monoclinic HfO2 (space group P21/c), Ca on Hf's site next to Nb on Hf's site, in its lowest form at each charge; r2SCAN (remark: the pair may not be bound; the supercell may bias an open shell's anisotropy; not checked against measurements); strain derivative of the defect formation energy, dE_f/dε, for biaxial tension in the (001) plane, q = -3, EF at the VBM -262 meV/%; dE^f/dε under [100] uniaxial tension, charge state -3, EF = EV -188 meV/%
low quartz (silica), substitutional arsenic impurity at the silicon site adjacent to a silicon vacancy defect, most stable configuration of each charge state; r2SCAN (remark: the supercell may bias an open shell's anisotropy; depends on the cell's size; not checked against measurements); rate of change of formation energy with (001) in-plane biaxial tensile strain at charge 0 -69 meV/%; dE_f/dε for uniaxial stress ∥ [100] (ε > 0 in tension, q = 0, min. over orientations) -92 meV/%; rate of change of the formation energy with uniaxial-stress tensile strain along [100], q = 0, highest value over orientations 38 meV/%
α-alumina, substitutional calcium impurity at the aluminum site adjacent to an aluminum vacancy defect, most stable configuration of each charge state; HSE06 (remark: the supercell may bias an open shell's anisotropy; not checked against measurements); strain derivative of the defect formation energy, dE_f/dε, for biaxial tension in the (001) plane, q = -3, EF at the VBM -616 meV/%; strain derivative of the defect formation energy for uniaxial stress along [100] (tensile strain positive), charge state -3, EF at the VBM, minimum over defect orientations -267 meV/%; maximum strain derivative of the defect formation energy over orientations, uniaxial tension along [100], charge state -3, Fermi level at the VBM -150 meV/%
cassiterite (tin dioxide), substitutional tantalum impurity at the tin site adjacent to a substitutional zinc impurity at the tin site, most stable configuration of each charge state; HSEsol (remark: the supercell may bias an open shell's anisotropy; not checked against measurements); rate of change of formation energy with (001) in-plane biaxial tensile strain at charge 0 -32 meV/%; ∂E_form/∂ε for [100] uniaxial loading with free lateral relaxation, tensile strain positive, charge 0 -6 meV/%
baddeleyite (zirconia), substitutional carbon impurity at the oxygen site adjacent to a substitutional strontium impurity at the zirconium site, most stable configuration of each charge state; DD-r²SCAN (remark: the supercell may bias an open shell's anisotropy; not checked against measurements); strain derivative of the defect formation energy, dE_f/dε, for biaxial tension in the (001) plane, q = -1, EF at the VBM -399 meV/%; dE^f/dε under [100] uniaxial tension, charge state -1, EF = EV -194 meV/%